## BN in F$\bar{4}$3m, no. 216, Mn dopant on a B site ($\mathrm{Mn_{B}}$), in its lowest form at each charge
HSE06 hybrid DFT results
remark: the spin is unsure; not checked against measurements
P$_{min}$ (q = 0), lowest principal value of the elastic dipole tensor P$_{ij}$ (P > 0 for expansion): 19.4 eV
middle principal value of the elastic dipole tensor P$_{ij}$ at q = 0 (positive = expands the crystal): 29.1 eV
largest principal value of the elastic dipole tensor in charge state 0 (positive for lattice expansion): 29.1 eV

## α-quartz SiO$_{2}$ in P3$_{2}$21, no. 154, Zr interstitial ($\mathrm{Zr_{i}}$), in the lowest form on its migration path
HSE06 hybrid DFT results
remark: the supercell may bias an open shell's anisotropy; not checked against measurements
lowest eigenvalue of the elastic dipole tensor in charge state +2, with the Fermi level at the VBM (positive for lattice expansion): -0.7 eV
intermediate principal component of the defect elastic dipole in charge state +2, Fermi energy at the valence-band maximum, positive for a defect that expands the host: -0.5 eV
highest elastic dipole principal value for the defect with charge +2, Fermi level at the top of the valence band (expansion positive): 5.7 eV

## β-Ga$_{2}$O$_{3}$, O-Ge pair ($\mathrm{O_{i}}$–$\mathrm{Ge_{Ga}}$), in its lowest form at each charge
r2SCAN meta-GGA results
remark: the pair may not be bound; the supercell may bias an open shell's anisotropy; not checked against measurements
lowest eigenvalue of the elastic dipole tensor in charge state +2, with the Fermi level at the VBM (positive for lattice expansion): 5.7 eV
intermediate principal component of the defect elastic dipole in charge state +2, Fermi energy at the valence-band maximum, positive for a defect that expands the host: 9.5 eV
highest elastic dipole principal value for the defect with charge +2, Fermi level at the top of the valence band (expansion positive): 14.5 eV

## InGaZnO$_{4}$ in P2/m, no. 10, Ga interstitial ($\mathrm{Ga_{i}}$), with its cations ordered, in its lowest form at each charge
HSE06 hybrid DFT results
remark: the same atoms are lower as another defect; not checked against measurements
lowest eigenvalue of the elastic dipole tensor in charge state +3, with the Fermi level at the VBM (positive for lattice expansion): 7.3 eV
intermediate principal component of the defect elastic dipole in charge state +3, Fermi energy at the valence-band maximum, positive for a defect that expands the host: 14.9 eV
highest elastic dipole principal value for the defect with charge +3, Fermi level at the top of the valence band (expansion positive): 38.8 eV

## ZB GaAs, O-As pair ($\mathrm{O_{As}}$–$\mathrm{As_{Ga}}$), in its lowest form at each charge
DD-r2SCAN results
lowest eigenvalue of the elastic dipole tensor in charge state +1, with the Fermi level at the VBM (positive for lattice expansion): -13.9 eV
intermediate principal component of the defect elastic dipole in charge state +1, Fermi energy at the valence-band maximum, positive for a defect that expands the host: -13.9 eV
highest elastic dipole principal value for the defect with charge +1, Fermi level at the top of the valence band (expansion positive): 6.2 eV

## CuAu-I ordered InGaAs$_{2}$, H-Si pair ($\mathrm{H_{i}}$–$\mathrm{Si_{Ga}}$), an ordered alloy, in its lowest form at each charge
HSE06 hybrid DFT results
remark: not checked against measurements
P$_{min}$ (q = 0), lowest principal value of the elastic dipole tensor P$_{ij}$ (P > 0 for expansion): -1.3 eV
middle principal value of the elastic dipole tensor P$_{ij}$ at q = 0 (positive = expands the crystal): -0.6 eV
largest principal value of the elastic dipole tensor in charge state 0 (positive for lattice expansion): 0.7 eV

## wurtzite GaN, vacancy-F pair ($\mathrm{V_{N}}$–$\mathrm{F_{N}}$), in the lowest form on its migration path
r2SCAN meta-GGA results
remark: the pair may not be bound; a rival form or path lies close; not checked against measurements
lowest eigenvalue of the elastic dipole tensor in charge state +3, with the Fermi level at the VBM (positive for lattice expansion): 5.6 eV
intermediate principal component of the defect elastic dipole in charge state +3, Fermi energy at the valence-band maximum, positive for a defect that expands the host: 9.5 eV
highest elastic dipole principal value for the defect with charge +3, Fermi level at the top of the valence band (expansion positive): 12.5 eV

## 4H-SiC in P6$_{3}$mc, no. 186, H-O pair ($\mathrm{H_{i}}$–$\mathrm{O_{C}}$), in its lowest form at each charge
r2SCAN meta-GGA results
remark: not checked against measurements
lowest eigenvalue of the elastic dipole tensor in charge state -1, with the Fermi level at the VBM (positive for lattice expansion): -6.9 eV
intermediate principal component of the defect elastic dipole in charge state -1, Fermi energy at the valence-band maximum, positive for a defect that expands the host: 5.0 eV
highest elastic dipole principal value for the defect with charge -1, Fermi level at the top of the valence band (expansion positive): 23.8 eV

## HfSiO4 in I41/amd, Mn on Hf's site, in its lowest form at each charge
r2SCAN meta-GGA results
remark: the supercell may bias an open shell's anisotropy; not checked against measurements
lowest eigenvalue of the elastic dipole tensor in charge state -2, with the Fermi level at the VBM (positive for lattice expansion): 7.0 eV
intermediate principal component of the defect elastic dipole in charge state -2, Fermi energy at the valence-band maximum, positive for a defect that expands the host: 7.0 eV
highest elastic dipole principal value for the defect with charge -2, Fermi level at the top of the valence band (expansion positive): 11.9 eV

## MgO in Fm-3m, Na on Mg's site next to a vacancy of O, in its lowest form at each charge
DD-r2SCAN results
remark: not checked against measurements
lowest eigenvalue of the elastic dipole tensor in charge state +1, with the Fermi level at the VBM (positive for lattice expansion): 5.4 eV
intermediate principal component of the defect elastic dipole in charge state +1, Fermi energy at the valence-band maximum, positive for a defect that expands the host: 10.4 eV
highest elastic dipole principal value for the defect with charge +1, Fermi level at the top of the valence band (expansion positive): 10.4 eV

## diamond-cubic Ge in Fd$\bar{3}$m, no. 227, Pd interstitial ($\mathrm{Pd_{i}}$), in the lowest form on its migration path
r2SCAN meta-GGA results
remark: this method missed its lab check
P$_{min}$ (q = 0), lowest principal value of the elastic dipole tensor P$_{ij}$ (P > 0 for expansion): 5.6 eV
middle principal value of the elastic dipole tensor P$_{ij}$ at q = 0 (positive = expands the crystal): 7.4 eV
largest principal value of the elastic dipole tensor in charge state 0 (positive for lattice expansion): 7.4 eV

## wurtzite ZnO in P6$_{3}$mc, no. 186, Cu interstitial ($\mathrm{Cu_{i}}$), in the lowest form on its migration path
DFT (PBEsol) results
remark: a rival form or path lies close; not checked against measurements
lowest eigenvalue of the elastic dipole tensor in charge state +1, with the Fermi level at the VBM (positive for lattice expansion): 12.9 eV
intermediate principal component of the defect elastic dipole in charge state +1, Fermi energy at the valence-band maximum, positive for a defect that expands the host: 13.9 eV
highest elastic dipole principal value for the defect with charge +1, Fermi level at the top of the valence band (expansion positive): 17.3 eV

## θ-Al2O3 in C2/m, N on O's site, in its lowest form at each charge
HSE06 hybrid DFT results
remark: not checked against measurements
lowest eigenvalue of the elastic dipole tensor in charge state -1, with the Fermi level at the VBM (positive for lattice expansion): 3.2 eV
intermediate principal component of the defect elastic dipole in charge state -1, Fermi energy at the valence-band maximum, positive for a defect that expands the host: 4.5 eV
highest elastic dipole principal value for the defect with charge -1, Fermi level at the top of the valence band (expansion positive): 5.5 eV

## monoclinic HfO$_{2}$, Ti interstitial ($\mathrm{Ti_{i}}$), in the lowest form on its migration path
HSE06 hybrid DFT results
remark: a rival form or path lies close; not checked against measurements
lowest eigenvalue of the elastic dipole tensor in charge state +4, with the Fermi level at the VBM (positive for lattice expansion): 5.3 eV
intermediate principal component of the defect elastic dipole in charge state +4, Fermi energy at the valence-band maximum, positive for a defect that expands the host: 20.2 eV
highest elastic dipole principal value for the defect with charge +4, Fermi level at the top of the valence band (expansion positive): 29.9 eV

## B20 CoSi in P213, Ta on Co's site
DFT (PBEsol) results
remark: not checked against measurements
algebraically smallest eigenvalue of P$_{ij}$, the elastic dipole tensor (positive if the crystal expands): 18.0 eV
middle principal value of the elastic dipole tensor P$_{ij}$ (positive = expands the crystal): 18.0 eV
largest eigenvalue of the defect force-dipole tensor (positive when the defect expands the lattice): 23.4 eV

## HfZrO$_{4}$ in Pc, no. 7, Fe dopant on a Hf site ($\mathrm{Fe_{Hf}}$), an ordered alloy, in its lowest form at each charge
r2SCAN meta-GGA results
remark: the supercell may bias an open shell's anisotropy; not checked against measurements
lowest eigenvalue of the elastic dipole tensor in charge state -2, with the Fermi level at the VBM (positive for lattice expansion): 0.0 eV
intermediate principal component of the defect elastic dipole in charge state -2, Fermi energy at the valence-band maximum, positive for a defect that expands the host: 6.9 eV
highest elastic dipole principal value for the defect with charge -2, Fermi level at the top of the valence band (expansion positive): 7.3 eV